At the HSE06, as a correction to r²SCAN+rVV10 level, LiMg2AlTe4(110) (I-42m) (against: water) (remark: about 0.4 eV less on a face of like energy) shows a HSE06-calculated ionization energy (IE) of 6.29 eV and an electron affinity χ calculated with HSE06 of 2.94 eV.

At the HSE06, as a correction to r²SCAN level, Li2VF6(20-1) (C2/m) shows a HSE06-calculated ionization energy (IE) of 9.17 eV and an electron affinity χ calculated with HSE06 of 5.91 eV.

According to HSE06, as a correction to r²SCAN+rVV10, the (01-1) surface of GaAlAs2O8 (P-1) has a HSE06-calculated ionization energy (IE) of 9.07 eV.

According to HSE06, as a correction to r²SCAN+rVV10, Tl3LuInAlCl18(001) (P2_12_12) has a HSE06-calculated ionization energy (IE) of 9.24 eV.

At the HSE06, as a correction to r²SCAN+rVV10 level, PdHfF8(100) (C2/c) shows a HSE06-calculated ionization energy (IE) of 11.43 eV and a HSE06 electron affinity of the most stable surface of 7.80 eV.

At the HSE06, as a correction to r²SCAN+rVV10 level, Li2SiTeS2(100) (Cmc2_1) (against: water) (remark: about 0.6 eV more on a face of like energy) shows a HSE06-calculated ionization energy (IE) of 5.99 eV and an electron affinity χ calculated with HSE06 of 2.68 eV.

At the HSE06, as a correction to r²SCAN+rVV10 level, ReSb5O12(SO4)4(001) (P-1) shows a HSE06-calculated ionization energy (IE) of 10.40 eV and a HSE06 electron affinity of the most stable surface of 7.43 eV.

At the HSE06, as a correction to r²SCAN+rVV10 level, Ag2Nb3O7F3(100) (P2_1) shows a HSE06-calculated ionization energy (IE) of 9.20 eV.

At the HSE06, as a correction to r²SCAN+rVV10 level, the (11-22) surface of MoTe5O18 (P-3) (remark: about 0.8 eV more on a face of like energy) shows a HSE06-calculated ionization energy (IE) of 9.63 eV and a HSE06 electron affinity of the most stable surface of 6.46 eV.

According to HSE06, as a correction to r²SCAN+rVV10, ZnReO3F3(100) (Pmn2_1) has a HSE06-calculated ionization energy (IE) of 9.62 eV and an electron affinity χ calculated with HSE06 of 4.95 eV.

According to HSE06, as a correction to r²SCAN+U+rVV10, the (0001) surface of Ni6Mo2Sb2O17 (R32) has a HSE06-calculated ionization energy (IE) of 9.40 eV and a HSE06 electron affinity of the most stable surface of 6.37 eV.

At the HSE06, as a correction to r²SCAN+rVV10 level, SrCu2TiS4(001) (P222_1) shows a HSE06-calculated ionization energy (IE) of 3.51 eV and a HSE06 electron affinity of the most stable surface of 1.37 eV.

According to HSE06, as a correction to r²SCAN+rVV10, Li3As4O12(001) (C2/m) has a HSE06-calculated ionization energy (IE) of 10.45 eV and a HSE06 electron affinity of the most stable surface of 8.80 eV.

At the HSE06, as a correction to r²SCAN+rVV10 level, Cs3TlW2S8(010) (Pc) (against: water) shows a HSE06-calculated ionization energy (IE) of 6.10 eV and an electron affinity χ calculated with HSE06 of 3.21 eV.

At the HSE06, as a correction to r²SCAN level, SrTa2O6(0001) (P-31m) (against: SiC) shows a HSE06-calculated ionization energy (IE) of 5.94 eV and an electron affinity χ calculated with HSE06 of -0.16 eV.

At the HSE06, as a correction to r²SCAN+rVV10 level, Ti2WO7(001) (P2_1/m) shows a HSE06-calculated ionization energy (IE) of 9.93 eV and a HSE06 electron affinity of the most stable surface of 6.97 eV.

According to HSE06, as a correction to r²SCAN+rVV10, the (100) facet of In(SeO4)(OH) (P-1) (against: Si) (remark: about 0.9 eV less on a face of like energy) has a HSE06-calculated ionization energy (IE) of 10.76 eV and an electron affinity χ calculated with HSE06 of 5.90 eV.

At the HSE06, as a correction to r²SCAN+rVV10 level, NiCr2O7(010) (Cmcm) shows a HSE06-calculated ionization energy (IE) of 9.25 eV.

According to HSE06, as a correction to r²SCAN+rVV10, TcBTeO8(010) (C222_1) has a HSE06-calculated ionization energy (IE) of 6.97 eV and a HSE06 electron affinity of the most stable surface of 5.82 eV.

According to HSE06, as a correction to r²SCAN+rVV10, Rb3Mg2ZnAs3(001) (Cmme) has a HSE06-calculated ionization energy (IE) of 1.67 eV and a HSE06 electron affinity of the most stable surface of -0.13 eV.

According to HSE06, as a correction to r²SCAN+rVV10, CrWO6(100) (P2_1/c) (remark: the crystal distorts in a learned potential) has a HSE06-calculated ionization energy (IE) of 9.69 eV and a HSE06 electron affinity of the most stable surface of 6.30 eV.

At the HSE06, as a correction to r²SCAN level, La4Nd2O9(0001) (P-3m1) (against: Si) (remark: about 0.4 eV less on a face of like energy; 4f levels left out) shows a HSE06-calculated ionization energy (IE) of 6.38 eV and an electron affinity χ calculated with HSE06 of 1.09 eV.

At the HSE06, as a correction to r²SCAN+rVV10 level, Cs8TaNbAs2S6(01-1) (P1) shows a HSE06-calculated ionization energy (IE) of 3.12 eV and a HSE06 electron affinity of the most stable surface of 0.54 eV.

According to HSE06, with the vacuum from r²SCAN+rVV10, the (010) facet of SbO(AsO4) (P2_12_12_1) has a HSE06-calculated ionization energy (IE) of 10.74 eV and a HSE06 electron affinity of the most stable surface of 6.65 eV.